{"formula": "CuZn2FeTe4", "sg": "I-42m", "xc": "HSE", "calculated band gap E_g [eV]": 0.8}
{"formula": "CaLaCo2Ni6B2", "sg": "No. 65", "xc": "r²SCAN", "magnetization M [μB/atom]": 0.0}
{"formula": "In4Sb3", "sg": "R3m", "xc": "r2SCAN+rVV10", "magnetization M [μB/atom]": 0.0}
{"formula": "Mg3IrO5", "sg": "No. 12", "case": "spin-restricted", "xc": "r²SCAN", "density [g cm⁻³]": 6.18, "cohesive energy [eV atom⁻¹]": 5.13}
{"formula": "Al2IrO5", "sg": "No. 52", "xc": "r²SCAN", "formation energy from the elements [eV atom⁻¹]": -2.2}
{"formula": "MoGe3P5", "sg": "No. 2", "xc": "r2SCAN+rVV10", "formation energy from the elements [eV atom⁻¹]": -0.1}
{"formula": "MgB4O7", "sg": "No. 45", "xc": "r2SCAN+rVV10", "density [g cm⁻³]": 2.61, "E_hull (compound itself excluded from the hull) [meV per atom]": 64, "cohesive energy [eV atom⁻¹]": 6.57}
{"formula": "CdSnGe2Te4", "sg": "No. 123", "xc": "r2SCAN+rVV10", "atomic volume [Å3/atom]": 28}